Calculated properties

Calculations on LiLaSb (space group F-43m, #216) with r²SCAN, harmonic yield a lowest zone-centre optical mode frequency calculated with r2SCAN (negative if imaginary) of 134 cm^-1, a highest optical phonon frequency at the Gamma point calculated with r2SCAN without LO/TO splitting of 342 cm^-1, a softest cell-doubling zone-boundary phonon in r2SCAN (imaginary frequencies given as negative) of 53 cm^-1, a r2SCAN imaginary soft-mode frequency (most negative value, 0 if none) of 0 cm^-1, a r²SCAN maximum phonon frequency ω_max of 361 cm^-1 and a mean vibrational frequency from the r²SCAN functional of 174 cm^-1.

With r²SCAN+rVV10, we obtain for a (0001)-oriented surface of ThAuSn (space group P63mc, #186) a surface energy γ of 1.4 J m-2.

Calculations on the 2% compressively strained CH3/Si6/H slab at a sheet electron concentration of 9 × 10^12 cm^-2 with our DFT code (LDA, rigid bands) yield a band gap change due to the Stark effect of -56 meV and a t_CET of 1.83 nm.

Calculations on H at an interstitial site in K2Ag2ZrTe4 (space group C222, #21) with the study of a defect (r²SCAN+rVV10, against HSE06's band edges) yield a defect formation energy at mid-gap under the most favorable growth conditions of 1.65 eV and a formation energy of interstitial H⁺ with the Fermi level at the valence band maximum of 1.27 eV.

Calculations on a (1 1 1)-oriented surface of L10 TiRh with r²SCAN+rVV10 yield a surface energy γ of 2.4 J m-2.

With r2SCAN, we obtain for Ga4Zr2SnO12 (space group C2/m, #12) a mean atomic volume of 12 Å^3/atom.

With r²SCAN+rVV10, we obtain for CaMg2Bi2 (space group P-3m1, #164) a magnetic moment per atom of 0.0 μ_B/atom.

With VASP (PBEsol with hybrid band edges), we obtain for the 4H polytype of SiC containing 10^17.5 Al atoms/cm³ and 10^17.2 Sn atoms/cm³ as dopants after growth at 1950 °C in a 10^−1 bar hydrogen ambient with anion share 1 (remark: hydrogen from H2 or its compound with the anion, whichever gives it the lower chemical potential) a common logarithm of the number of holes per cubic centimeter of 15.55, an acceptor binding energy of 0.354 eV and a solute supersaturation Δμ of -0.00235 eV.